DFT results

| formula | theory | remark | Hirshfeld atomic charge q(Cu) in the product [e] |
|---|---|---|---|
| gas-phase oxidative addition of SiH2Cl2 to CuCl to form Cu(SiH2Cl)Cl2 | ωB97X-D3(BJ) | a species has a lower, rearranged form; a species is a high-lying triplet, not what would really form | 0.47 |